Computed values

Measurements on unstrained C (diamond, Fd-3m) find an electronic permittivity of 5.7 (square of refractive index) and a refractive index of 2.42 (visible light). Measurements on unstrained C (graphite, P63/mmc) find a size of the birefringence of 0.5 (single crystal). Calculations on cubic diamond (carbon) (+2.4% [111] uniaxial strain, lateral dimensions fixed) with r2SCAN yield a minimum optical phonon frequency ω_min at the Γ point (imaginary modes negative) of 1249 cm^-1, an ε∞ (isotropic average) of 5.838, a direction-averaged n(0) of 2.416 and a birefringence Δn (ne − no) of 0.070.

Calculations on In2Ag2SeTe3 [C2] with PBEsol yield a bulk modulus K of 46 GPa.

With PBEsol, we obtain for CuMgCsSe2 [Cmme] a heat of formation of -0.92 eV per atom.

With r2SCAN+SOC, we obtain for W2TiC2Si [Amm2] a theoretical band gap Eg of 0.00 eV.

With PBEsol, we obtain for PbHgCuAgSe4 [I-4] a density of electronic states g(E) within roughly 0.2 eV on either side of the Fermi level of 0.286 states/eV per atom, an isotropic shear modulus μ (Hill approximation) of 14.10 GPa, a Hill Young's modulus EH of 38.97 GPa, a c11 of 67.38 GPa, a c12 of 50.94 GPa and a c13 of 49.37 GPa.

With PET-OMat-S (machine-learned potential), we obtain for Ag2Sr2S2Se [C2/m] an isotropic shear modulus μ (Hill approximation) of 22.66 GPa, a Hill Young's modulus EH of 58.19 GPa, a maximum zone-centre vibrational frequency of the computational cell of 238.5 cm^-1, a Poisson's ratio νH in the Hill approximation of 0.284, a longitudinal acoustic velocity (polycrystalline average) of 3.919 km/s and a polycrystalline shear wave velocity of 2.153 km/s.

With r2SCAN, we obtain for InZr7 [Fm-3m] a heat of formation of -0.08 eV per atom.

Calculations on V2TaCN2 [Cm] (fixed TaNb2CN2 cell) with HSE06 yield a density of electronic states g(E) within roughly 0.2 eV on either side of the Fermi level of 0.605 states/eV per atom.

Calculations on lime (CaO) ([110] axis strained uniaxially by -1.6%) with PET-OMat-S (machine-learned potential) yield an energy relative to the unstrained structure of 2.067 meV atom⁻¹ and a uniaxial stress (tension positive) of -2.901 GPa.

Calculations on rock salt vanadium(IV) carbide [Fm-3m] ([110], [001] shear strain component = +2.25%) with PBEsol yield a density of electronic states g(E) within roughly 0.2 eV on either side of the Fermi level of 0.543 states/eV per atom, a mean carrier speed at the Fermi energy of 4.802 10⁵ m/s, an energy relative to the unstrained structure of 2.653 meV atom⁻¹ and a shear stress of 4.407 GPa.

In the lab, Ga0.75In0.25Sb (alloy, F-43m) shows a band gap of 0.5 eV (polycrystal, 300 K, electrical and optical). With PBEsol0, we obtain for Ga3InSb4 [P-43m] a theoretical band gap Eg of 1.14 eV.

Calculations on In2VZr3C2 [P3m1] with r2SCAN+SOC yield a heat of formation of -0.71 eV per atom.

Calculations on Mg4ZrSnO8 [P2/m] with r2SCAN yield a mean Zr–neighbor distance (6 nearest neighbors) of 2.096 Å and a mean Sn–neighbor distance (6 nearest neighbors) of 2.070 Å.

With r2SCAN, we obtain for AlZnPS [R3m] (+2% biaxial strain parallel to (10-10), zero out-of-plane strain) an energy relative to the unstrained structure of 9.491 meV atom⁻¹ and a mean in-plane stress σ∥ (positive = tensile) of 3.732 GPa.

With LDA, we obtain for AlSe (aluminium monoselenide) [R-3m] (remark: without LO-TO splitting) a top zone-centre optical mode of 460 cm^-1.

Calculations on CdZnHgSe3 [Cc] ([010] axis strained uniaxially by -2%) with Stillinger-Weber (force field) yield an energy relative to the unstrained structure of 2.138 meV atom⁻¹ and a uniaxial stress (tension positive) of -1.329 GPa.